Computed values

| crystal | symmetry | system | method | remark | formation energy [eV] |
|---|---|---|---|---|---|
| SrMg2In6 | Immm | neutral strontium-site vacancy (V_Sr), 36-atom cell, from the pure elements | DFT-HSE06 | doubtful: it includes the strain energy of another functional's geometry | 2.30 |
| Y6CSe5 | C2/m | neutral selenium self-interstitial (Se_i), 36-atom cell, from the pure elements | DFT-PBEsol | - | 1.46 |